Simulation summary

Task: estimate the r2SCAN+rVV10 result for a short-circuited Mo(110)/Hf₀.₅Zr₀.₅O₂(001)/Mo(110) capacitor with a polar Pca2_1 film (8 cation planes thick, ordered alloy, bcc Mo strained to fit the film, abrupt single-domain model, polarization counted from cubic fluorite, with 1/2 O removed and 1/2 N added for each outermost cation at its top interface, polarized away from the top interface, at the interface that the polarization points away from) (remark: not checked against measurements).
Answer: N_contacts/A for Zr(film)–Mo(electrode) 15.1 per nm², minimum d(Zr–Mo) across the interface (film Zr, electrode Mo) 2.88 Å, average contact length d_avg from zirconium in the film to molybdenum in the electrode 3.51 Å, N_contacts/A for Hf(film)–Mo(electrode) 11.4 per nm², minimum d(Hf–Mo) across the interface (film Hf, electrode Mo) 2.98 Å and average contact length d_avg from hafnium in the film to molybdenum in the electrode 3.31 Å